Calculated properties

Within DFT-r2SCAN, BaRh₆As₄ (space group #187) is found to have an As 4p orbital occupancy per atom of 3.5 and a centroid of the occupied As 4p PDOS (EF = 0) of -4.87 eV.
Tl₂InVCl₆ (space group #2) was studied in r2SCAN+U+rVV10, where its Tl 6s orbital occupancy per atom equals 1.9, its band center ε_6s − E_VBM of occupied Tl states equals -3.84 eV, its Tl 6p orbital occupancy per atom equals 0.7, its In 5s orbital occupancy per atom equals 1.8, its band center ε_5s − E_VBM of occupied In states equals -2.00 eV and its In 5p orbital occupancy per atom equals 0.8.